Sn4Se5S3 [P1]; PBEsol; mean distance from Se to its 2 nearest neighbours: 2.546 Å
TeSe5 [P1]; LDA; mean distance from Se to its 2 nearest neighbours: 2.500 Å
BiSb3SSe5 [Cm, No. 8]; PBE+D3(BJ); mean distance from Se to its 2 nearest neighbours: 2.772 Å
SiSeS [I212121, No. 24]; PBEsol; mean distance from Se to its 2 nearest neighbours: 2.285 Å